DFT results

a TbNi2Ge2(1 0 0) slab [I4/mmm] (4.0 Å film) was studied in hybrid DFT (HSE06), where its net spin moment equals 1.27 μB per atom. Within DFT (PBEsol), a neutral Cu antisite on the Ag site in Ti3AgCu4 [Pmm2] (32-atom cell, from the pure elements) is found to have an E_f of -0.28 eV. Within hybrid DFT (HSE06), neutral interstitial Ti in Zr2TiGeO8 [C222] (48-atom cell) (remark: doubtful) is found to have a calculated max. energy gap near E_F of 1.546 eV. A neutral S vacancy defect (next to 2 Cu and 2 Rh) in Rh3Cu3S8 [R-3m] (28-atom cell, from the pure elements) was studied in optB88-vdW (remark: doubtful: it includes the strain energy of another functional's geometry), where its E_f equals 1.76 eV. Within DFT (PBEsol), Zr2Fe3Rh [P6_3/mmc] (remark: doubtful) is found to have an a of 4.860 angstrom and a lattice parameter c of 8.356 angstrom. Within optB88-vdW, a neutral Sr vacancy defect in SrRuGe3 [P6_3/mmc] (30-atom cell) is found to have an average DOS within approximately ±0.4 eV of the Fermi level of 0.470 states/eV per atom. Within WC, Zr3Nb3Pt2 [R32] (remark: doubtful: it includes the strain energy of another functional's geometry) is found to have an energy of mixing ΔE_mix (reference states: Nb3Pt and Zr3Pt, both in space group Pm-3n) of -10.83 meV atom⁻¹. Within hybrid DFT (HSE06), a neutral O vacancy defect (next to 1 In and 2 Sc) in Sc2IrInO8 [Cmmm] (24-atom cell, from the pure elements) (remark: doubtful: it includes the strain energy of another functional's geometry) is found to have an E_f of 0.50 eV.